{"compound": "tetragonal Al₄CuRh", "space_group": "I422, No. 97", "system": "+2% [001] uniaxial strain, lateral dimensions fixed", "method": "DFT (PBEsol)", "remark": "doubtful", "E(ε) − E(0) [meV atom⁻¹]": 3.845}
{"compound": "hexagonal Si₃As₃N", "space_group": "P6₃/m, No. 176", "system": "under biaxial strain of +1.5% in the (0001) plane", "method": "r2SCAN meta-GGA", "E(ε) − E(0) [meV atom⁻¹]": 4.046, "average in-plane stress (tensile positive) [GPa]": 2.151}
{"compound": "tetragonal VHf₂AlO₈", "space_group": "I4̄, No. 82", "system": "under biaxial strain of +3.6% in the (001) plane", "method": "DFT (PBE)", "E(ε) − E(0) [meV atom⁻¹]": 34.36, "average in-plane stress (tensile positive) [GPa]": 13.69}
{"compound": "monoclinic TiSiGe", "space_group": "C2/m, No. 12", "system": "under biaxial strain of +2.4% in the (001) plane", "method": "revTPSS", "remark": "doubtful: the result may have an error that comes from the set-up or the analysis", "E(ε) − E(0) [meV atom⁻¹]": 3.702, "average in-plane stress (tensile positive) [GPa]": 5.830}
{"compound": "Co2PtNiSi4", "space_group": "Pm", "system": "+2% biaxial strain in the (010) plane, other dimensions held", "method": "PET-OMat-S (machine-learned potential)", "E(ε) − E(0) [meV atom⁻¹]": 12.47, "average in-plane stress (tensile positive) [GPa]": 7.449}
{"compound": "FePtNi2", "space_group": "Pmm2", "system": "-4.5% biaxial strain in the (001) plane", "method": "EAM (force field)", "E(ε) − E(0) [meV atom⁻¹]": 25.77, "average in-plane stress (tensile positive) [GPa]": -9.021}
{"compound": "tetragonal ordered Mo₀.₅W₀.₅O₃", "space_group": "P4/mmm, No. 123", "system": "under biaxial strain of +1.5% in the (001) plane", "method": "r2SCAN meta-GGA", "E(ε) − E(0) [meV atom⁻¹]": 12.28, "average in-plane stress (tensile positive) [GPa]": 9.220}
{"compound": "tetragonal Sn₃SeTe₂", "space_group": "I4/mmm, No. 139", "system": "shear strain of +3.6% between the [001] and [100] directions", "method": "PET-OMat-S (machine-learned potential)", "E(ε) − E(0) [meV atom⁻¹]": 1.174, "shear stress σs [GPa]": 0.348}
{"compound": "W3MoS8", "space_group": "Imm2", "system": "+2.25% shear strain between [100] and [010]", "method": "PET-MAD-S 1.6+D3(BJ) (machine-learned potential)", "E(ε) − E(0) [meV atom⁻¹]": 0.420, "shear stress σs [GPa]": 0.294}
{"compound": "monoclinic Ni₂PdRuGe₄", "space_group": "Pm, No. 6", "system": "ε_biax = +1.5% in the (001) plane, all other strains zero", "method": "MACE-MPA-0 (machine-learned potential)", "E(ε) − E(0) [meV atom⁻¹]": 5.799, "average in-plane stress (tensile positive) [GPa]": 4.005}
{"compound": "orthorhombic ordered Sn₀.₇₅Si₀.₂₅O₂", "space_group": "Cmmm, No. 65", "system": "uniaxial [001] strain of +2%", "method": "rigid-ion Morse (force field)", "E(ε) − E(0) [meV atom⁻¹]": 4.956, "axial stress under uniaxial loading (tensile positive) [GPa]": 7.136}
{"compound": "K3Cd2Cl7", "space_group": "I4/mmm", "system": "-1.5% biaxial strain in the (100) plane", "method": "DFT (PBE)", "E(ε) − E(0) [meV atom⁻¹]": 2.563, "average in-plane stress (tensile positive) [GPa]": -0.784}
{"compound": "orthorhombic FeNi₃", "space_group": "Pmmn, No. 59", "system": "shear strain of +1.5% between the [100] and [001] directions", "method": "MACE-MPA-0 (machine-learned potential)", "E(ε) − E(0) [meV atom⁻¹]": 0.593, "shear stress σs [GPa]": 1.134}
{"compound": "LiCuZr4Sb6", "space_group": "I-42m", "system": "-3% uniaxial strain along [110]", "method": "PET-OMat-S (machine-learned potential)", "E(ε) − E(0) [meV atom⁻¹]": 3.835, "axial stress under uniaxial loading (tensile positive) [GPa]": -1.798}
{"compound": "Ge2Sb2S5", "space_group": "Cm", "system": "+1.6% uniaxial strain along [001], other dimensions held", "method": "r2SCAN meta-GGA", "remark": "doubtful: the cells may differ in a second way, such as a distortion that only some of them made, so their differences needn't come from the stated change", "E(ε) − E(0) [meV atom⁻¹]": 1.810, "axial stress under uniaxial loading (tensile positive) [GPa]": -0.134}
{"compound": "monoclinic Ge₃Si₈C", "space_group": "Cm, No. 8", "system": "uniaxial [100] strain of -4.5%", "method": "GFN1-xTB (tight binding)", "E(ε) − E(0) [meV atom⁻¹]": 7.271, "axial stress under uniaxial loading (tensile positive) [GPa]": -2.311}
{"compound": "calcite-type magnesium carbonate", "system": "uniaxial [112̄0] strain of +1.2%", "method": "DFT (PBE)", "E(ε) − E(0) [meV atom⁻¹]": 0.749, "axial stress under uniaxial loading (tensile positive) [GPa]": 2.363}
{"compound": "Ga6SeS5", "space_group": "Cm", "system": "+3% biaxial strain in the (100) plane", "method": "SevenNet-l3i5+D3(BJ) (machine-learned potential)", "E(ε) − E(0) [meV atom⁻¹]": 6.369, "average in-plane stress (tensile positive) [GPa]": 1.494}
{"compound": "triclinic Ni₃LiNa₂O₆", "space_group": "P1̄, No. 2", "system": "under biaxial strain of -4.5% in the (010) plane", "method": "PET-OMat-S (machine-learned potential)", "E(ε) − E(0) [meV atom⁻¹]": 27.84, "average in-plane stress (tensile positive) [GPa]": -11.08}
{"compound": "w-boron nitride", "system": "+1.5% [0001] uniaxial strain, lateral dimensions fixed", "method": "PBE+D3(BJ)", "E(ε) − E(0) [meV atom⁻¹]": 4.024, "axial stress under uniaxial loading (tensile positive) [GPa]": 14.88}
{"compound": "cubic barium yttrium niobate", "space_group": "Fm3̄m, No. 225", "system": "under biaxial strain of +0.5% in the (111) plane", "method": "DFT (PBE)", "E(ε) − E(0) [meV atom⁻¹]": 0.537, "average in-plane stress (tensile positive) [GPa]": 1.163}
{"compound": "ε-InSe", "space_group": "P-6m2", "system": "-1.5% biaxial strain in the (0001) plane", "method": "PET-OMAD-S+D3(BJ) (machine-learned potential)", "E(ε) − E(0) [meV atom⁻¹]": 3.185, "average in-plane stress (tensile positive) [GPa]": -1.290}
{"compound": "monoclinic ordered Ge₁.₅Si₁.₅N₄", "space_group": "C2, No. 5", "system": "under biaxial strain of +1.2% in the (010) plane", "method": "PET-OMat-S (machine-learned potential)", "E(ε) − E(0) [meV atom⁻¹]": 3.126, "average in-plane stress (tensile positive) [GPa]": 3.873}
{"compound": "orthorhombic Zr₂Hf₃CN₄", "space_group": "Immm, No. 71", "system": "ε_biax = +3.6% in the (001) plane, all other strains zero", "method": "MACE-MPA-0 (machine-learned potential)", "E(ε) − E(0) [meV atom⁻¹]": 56.35, "average in-plane stress (tensile positive) [GPa]": 18.86}